Simulation summary

[DFT-r2SCAN] Ti5MoSb2 in P-4m2, tetragonal: largest atomic moment = 0.57 μB, magnetisation = 0.32 T, size of the spin polarisation at Fermi level = 47 %, lead of parallel spins over the best other order = 11 meV per magnetic atom